Simulation summary

## trigonal Mg4V2O9 (magnesium vanadium oxide) (space group P-3c1, trigonal)
DFT-HSE06 results
lattice thermal conductivity in its best direction at 300 K by the Boltzmann equation in HSE06: 5.42 W/(m K)

## cubic ZnIr2Se4 (zinc iridium selenide) (space group Fd-3m, cubic), temperature: 300
DFT-HSE06 results
lattice thermal conductivity in its best direction at 300 K by the Boltzmann equation in HSE06: 19.83 W/(m K)
mean lattice thermal conductivity with one isotope of each element at 300 K by the Boltzmann equation in HSE06: 20.43 W/(m K)
share of the heat-carrying phonons' scattering that is by four-phonon collisions at 300 K by the Boltzmann equation in HSE06: 4.2 %
free path beyond which half of the heat is carried at 300 K by the Boltzmann equation in HSE06: 205.1 nm
lattice thermal conductivity along a at 300 K by the Boltzmann equation in HSE06: 19.83 W/(m K)
lattice thermal conductivity along b at 300 K by the Boltzmann equation in HSE06: 19.83 W/(m K)

## trigonal Co4Al2O9 (cobalt aluminum oxide) (space group P-3c1, trigonal), temperature: 300
DFT-HSE06 results
lattice thermal conductivity in its best direction at 300 K by the Boltzmann equation in HSE06: 55.63 W/(m K)
mean lattice thermal conductivity with one isotope of each element at 300 K by the Boltzmann equation in HSE06: 53.79 W/(m K)
share of the heat-carrying phonons' scattering that is by four-phonon collisions at 300 K by the Boltzmann equation in HSE06: 1.2 %
free path beyond which half of the heat is carried at 300 K by the Boltzmann equation in HSE06: 148.4 nm
lattice thermal conductivity along a at 300 K by the Boltzmann equation in HSE06: 51.74 W/(m K)
lattice thermal conductivity along b at 300 K by the Boltzmann equation in HSE06: 51.74 W/(m K)

## Cs2W3Mo3Se6 (space group P-6), temperature: 300
DFT-HSE06 results
lattice thermal conductivity in its best direction at 300 K by the Boltzmann equation in HSE06: 6.19 W/(m K)
mean lattice thermal conductivity with one isotope of each element at 300 K by the Boltzmann equation in HSE06: 2.44 W/(m K)
share of the heat-carrying phonons' scattering that is by four-phonon collisions at 300 K by the Boltzmann equation in HSE06: 16.9 %
free path beyond which half of the heat is carried at 300 K by the Boltzmann equation in HSE06: 19.9 nm
lattice thermal conductivity along a at 300 K by the Boltzmann equation in HSE06: 0.39 W/(m K)
lattice thermal conductivity along b at 300 K by the Boltzmann equation in HSE06: 0.39 W/(m K)

## triclinic K3CuO3 (potassium copper oxide) (space group P-1, triclinic), temperature: 300
DFT-HSE06 results
lattice thermal conductivity in its best direction at 300 K by the Boltzmann equation in HSE06: 2.07 W/(m K)
mean lattice thermal conductivity with one isotope of each element at 300 K by the Boltzmann equation in HSE06: 1.52 W/(m K)
share of the heat-carrying phonons' scattering that is by four-phonon collisions at 300 K by the Boltzmann equation in HSE06: 18.7 %
free path beyond which half of the heat is carried at 300 K by the Boltzmann equation in HSE06: 7.9 nm
lattice thermal conductivity along a at 300 K by the Boltzmann equation in HSE06: 1.58 W/(m K)
lattice thermal conductivity along b at 300 K by the Boltzmann equation in HSE06: 1.42 W/(m K)

## monoclinic Si5As2 (space group C2/m, monoclinic), temperature: 300
DFT-HSE06 results
lattice thermal conductivity in its best direction at 300 K by the Boltzmann equation in HSE06: 58.02 W/(m K)
mean lattice thermal conductivity with one isotope of each element at 300 K by the Boltzmann equation in HSE06: 33.56 W/(m K)
share of the heat-carrying phonons' scattering that is by four-phonon collisions at 300 K by the Boltzmann equation in HSE06: 6.0 %
free path beyond which half of the heat is carried at 300 K by the Boltzmann equation in HSE06: 263.0 nm
lattice thermal conductivity along a at 300 K by the Boltzmann equation in HSE06: 23.02 W/(m K)
lattice thermal conductivity along b at 300 K by the Boltzmann equation in HSE06: 58.02 W/(m K)

## tetragonal ordered Mg0.5Zn0.5S (space group I-42d, tetragonal), temperature: 300
DFT-HSE06 results
lattice thermal conductivity in its best direction at 300 K by the Boltzmann equation in HSE06: 15.49 W/(m K)
mean lattice thermal conductivity with one isotope of each element at 300 K by the Boltzmann equation in HSE06: 15.20 W/(m K)
share of the heat-carrying phonons' scattering that is by four-phonon collisions at 300 K by the Boltzmann equation in HSE06: 8.5 %
free path beyond which half of the heat is carried at 300 K by the Boltzmann equation in HSE06: 185.7 nm
lattice thermal conductivity along a at 300 K by the Boltzmann equation in HSE06: 14.30 W/(m K)
lattice thermal conductivity along b at 300 K by the Boltzmann equation in HSE06: 14.30 W/(m K)

## rhombohedral NiPtO3 (nickel platinum oxide) (space group R3c, rhombohedral), temperature: 300
DFT-HSE06 results
remark: without scattering by spins
lattice thermal conductivity in its best direction at 300 K by the Boltzmann equation in HSE06: 50.48 W/(m K)
mean lattice thermal conductivity with one isotope of each element at 300 K by the Boltzmann equation in HSE06: 45.93 W/(m K)
lattice thermal conductivity along a at 300 K by the Boltzmann equation in HSE06: 42.70 W/(m K)
lattice thermal conductivity along b at 300 K by the Boltzmann equation in HSE06: 42.70 W/(m K)
lattice thermal conductivity along c at 300 K by the Boltzmann equation in HSE06: 50.48 W/(m K)

## monoclinic AgNiCoO4 (silver nickel cobalt oxide) (space group P2/m, monoclinic), temperature: 300
DFT-HSE06 results
lattice thermal conductivity in its best direction at 300 K by the Boltzmann equation in HSE06: 74.51 W/(m K)
mean lattice thermal conductivity with one isotope of each element at 300 K by the Boltzmann equation in HSE06: 56.25 W/(m K)
share of the heat-carrying phonons' scattering that is by four-phonon collisions at 300 K by the Boltzmann equation in HSE06: 15.0 %
free path beyond which half of the heat is carried at 300 K by the Boltzmann equation in HSE06: 52.3 nm
lattice thermal conductivity along a at 300 K by the Boltzmann equation in HSE06: 66.49 W/(m K)
lattice thermal conductivity along b at 300 K by the Boltzmann equation in HSE06: 74.51 W/(m K)

## tetragonal CuGaSi2As4 (space group I-4, tetragonal), temperature: 300
DFT-HSE06 results
lattice thermal conductivity in its best direction at 300 K by the Boltzmann equation in HSE06: 25.99 W/(m K)
mean lattice thermal conductivity with one isotope of each element at 300 K by the Boltzmann equation in HSE06: 25.71 W/(m K)
share of the heat-carrying phonons' scattering that is by four-phonon collisions at 300 K by the Boltzmann equation in HSE06: 9.8 %
free path beyond which half of the heat is carried at 300 K by the Boltzmann equation in HSE06: 336.5 nm
lattice thermal conductivity along a at 300 K by the Boltzmann equation in HSE06: 25.99 W/(m K)
lattice thermal conductivity along b at 300 K by the Boltzmann equation in HSE06: 25.99 W/(m K)

## tetragonal ordered Sn0.625Ge0.125Si0.25 (space group I-4, tetragonal), temperature: 300
DFT-HSE06 results
lattice thermal conductivity in its best direction at 300 K by the Boltzmann equation in HSE06: 27.46 W/(m K)
mean lattice thermal conductivity with one isotope of each element at 300 K by the Boltzmann equation in HSE06: 28.47 W/(m K)
share of the heat-carrying phonons' scattering that is by four-phonon collisions in HSE06 at 300 K: 10 %
free path beyond which half of the heat is carried at 300 K by the Boltzmann equation in HSE06: 806.5 nm
lattice thermal conductivity along a at 300 K by the Boltzmann equation in HSE06: 27.46 W/(m K)
lattice thermal conductivity along b at 300 K by the Boltzmann equation in HSE06: 27.46 W/(m K)

## monoclinic K6NaCaSc(CN2)6 (space group P2/m, monoclinic)
DFT-HSE06 results
lattice thermal conductivity in its best direction at 300 K by the Boltzmann equation in HSE06: 1.36 W/(m K)

## Na2LiTaNb2O6 (space group P3m1), temperature: 300
DFT-HSE06 results
lattice thermal conductivity in its best direction at 300 K by the Boltzmann equation in HSE06: 30.32 W/(m K)
mean lattice thermal conductivity with one isotope of each element at 300 K by the Boltzmann equation in HSE06: 21.17 W/(m K)
share of the heat-carrying phonons' scattering that is by four-phonon collisions at 300 K by the Boltzmann equation in HSE06: 10.8 %
free path beyond which half of the heat is carried at 300 K by the Boltzmann equation in HSE06: 42.7 nm
lattice thermal conductivity along a at 300 K by the Boltzmann equation in HSE06: 30.32 W/(m K)
lattice thermal conductivity along b at 300 K by the Boltzmann equation in HSE06: 30.32 W/(m K)

## hexagonal MgS (magnesium sulfide) (space group P6_3mc, hexagonal)
DFT-HSE06 results
lattice thermal conductivity in its best direction at 300 K by the Boltzmann equation in HSE06: 32.46 W/(m K)

## orthorhombic BaRh2SnO6 (barium rhodium tin oxide) (space group Cmcm, orthorhombic), temperature: 300
DFT-HSE06 results
lattice thermal conductivity in its best direction at 300 K by the Boltzmann equation in HSE06: 17.52 W/(m K)
mean lattice thermal conductivity with one isotope of each element at 300 K by the Boltzmann equation in HSE06: 12.56 W/(m K)
share of the heat-carrying phonons' scattering that is by four-phonon collisions at 300 K by the Boltzmann equation in HSE06: 4.7 %
free path beyond which half of the heat is carried at 300 K by the Boltzmann equation in HSE06: 25.9 nm
lattice thermal conductivity along a at 300 K by the Boltzmann equation in HSE06: 16.12 W/(m K)
lattice thermal conductivity along b at 300 K by the Boltzmann equation in HSE06: 17.52 W/(m K)

## tetragonal CuBe2O3 (copper beryllium oxide) (space group P4_2/mmc, tetragonal), temperature: 300
DFT-HSE06 results
remark: without scattering by spins
lattice thermal conductivity in its best direction at 300 K by the Boltzmann equation in HSE06: 98.01 W/(m K)
mean lattice thermal conductivity with one isotope of each element at 300 K by the Boltzmann equation in HSE06: 80.67 W/(m K)
lattice thermal conductivity along a at 300 K by the Boltzmann equation in HSE06: 98.01 W/(m K)
lattice thermal conductivity along b at 300 K by the Boltzmann equation in HSE06: 98.01 W/(m K)
lattice thermal conductivity along c at 300 K by the Boltzmann equation in HSE06: 34.00 W/(m K)

## monoclinic BeGe4O9 (space group P2_1/m, monoclinic), temperature: 300
DFT-HSE06 results
lattice thermal conductivity in its best direction at 300 K by the Boltzmann equation in HSE06: 41.93 W/(m K)
mean lattice thermal conductivity with one isotope of each element at 300 K by the Boltzmann equation in HSE06: 27.71 W/(m K)
share of the heat-carrying phonons' scattering that is by four-phonon collisions at 300 K by the Boltzmann equation in HSE06: 2.4 %
free path beyond which half of the heat is carried at 300 K by the Boltzmann equation in HSE06: 85.4 nm
lattice thermal conductivity along a at 300 K by the Boltzmann equation in HSE06: 14.76 W/(m K)
lattice thermal conductivity along b at 300 K by the Boltzmann equation in HSE06: 41.93 W/(m K)

## tetragonal ZnBeTe2 (zinc beryllium telluride) (space group P-4m2, tetragonal), temperature: 300
DFT-HSE06 results
lattice thermal conductivity in its best direction at 300 K by the Boltzmann equation in HSE06: 17.51 W/(m K)
mean lattice thermal conductivity with one isotope of each element at 300 K by the Boltzmann equation in HSE06: 16.43 W/(m K)
share of the heat-carrying phonons' scattering that is by four-phonon collisions at 300 K by the Boltzmann equation in HSE06: 10.7 %
free path beyond which half of the heat is carried at 300 K by the Boltzmann equation in HSE06: 209.3 nm
lattice thermal conductivity along a at 300 K by the Boltzmann equation in HSE06: 17.51 W/(m K)
lattice thermal conductivity along b at 300 K by the Boltzmann equation in HSE06: 17.51 W/(m K)

## tetragonal TaBO4 (space group I4_1/amd, tetragonal), temperature: 300
DFT-HSE06 results
lattice thermal conductivity in its best direction at 300 K by the Boltzmann equation in HSE06: 55.58 W/(m K)
mean lattice thermal conductivity with one isotope of each element at 300 K by the Boltzmann equation in HSE06: 48.55 W/(m K)
share of the heat-carrying phonons' scattering that is by four-phonon collisions at 300 K by the Boltzmann equation in HSE06: 2.6 %
free path beyond which half of the heat is carried at 300 K by the Boltzmann equation in HSE06: 194.9 nm
lattice thermal conductivity along a at 300 K by the Boltzmann equation in HSE06: 44.77 W/(m K)
lattice thermal conductivity along b at 300 K by the Boltzmann equation in HSE06: 44.77 W/(m K)

## orthorhombic TiGe7O16 (space group Cmmm, orthorhombic), temperature: 300
DFT-HSE06 results
lattice thermal conductivity in its best direction at 300 K by the Boltzmann equation in HSE06: 32.41 W/(m K)
mean lattice thermal conductivity with one isotope of each element at 300 K by the Boltzmann equation in HSE06: 29.27 W/(m K)
share of the heat-carrying phonons' scattering that is by four-phonon collisions at 300 K by the Boltzmann equation in HSE06: 3.6 %
free path beyond which half of the heat is carried at 300 K by the Boltzmann equation in HSE06: 80.3 nm
lattice thermal conductivity along a at 300 K by the Boltzmann equation in HSE06: 26.09 W/(m K)
lattice thermal conductivity along b at 300 K by the Boltzmann equation in HSE06: 26.62 W/(m K)

## KAgV2Te2O12 (space group Cm)
DFT-HSE06 results
lattice thermal conductivity in its best direction at 300 K by the Boltzmann equation in HSE06: 2.03 W/(m K)

## orthorhombic B4As3P (space group Pmn2_1, orthorhombic)
DFT-HSE06 results
lattice thermal conductivity in its best direction at 300 K by the Boltzmann equation in HSE06: 308.68 W/(m K)

## RhTaO4 (space group I41md), temperature: 300
DFT-HSE06 results
lattice thermal conductivity in its best direction at 300 K by the Boltzmann equation in HSE06: 18.21 W/(m K)
mean lattice thermal conductivity with one isotope of each element at 300 K by the Boltzmann equation in HSE06: 17.74 W/(m K)
share of the heat-carrying phonons' scattering that is by four-phonon collisions at 300 K by the Boltzmann equation in HSE06: 4.0 %
free path beyond which half of the heat is carried at 300 K by the Boltzmann equation in HSE06: 105.6 nm
lattice thermal conductivity along a at 300 K by the Boltzmann equation in HSE06: 17.48 W/(m K)
lattice thermal conductivity along b at 300 K by the Boltzmann equation in HSE06: 17.48 W/(m K)

## rhombohedral SnReO3 (tin rhenium oxide) (space group R-3, rhombohedral), temperature: 300
HSE06+D3 results
lattice thermal conductivity in its best direction at 300 K by the Boltzmann equation in HSE06: 18.21 W/(m K)
mean lattice thermal conductivity with one isotope of each element at 300 K by the Boltzmann equation in HSE06: 13.82 W/(m K)
share of the heat-carrying phonons' scattering that is by four-phonon collisions at 300 K by the Boltzmann equation in HSE06: 2.0 %
free path beyond which half of the heat is carried at 300 K by the Boltzmann equation in HSE06: 90.5 nm
lattice thermal conductivity along a at 300 K by the Boltzmann equation in HSE06: 18.21 W/(m K)
lattice thermal conductivity along b at 300 K by the Boltzmann equation in HSE06: 18.21 W/(m K)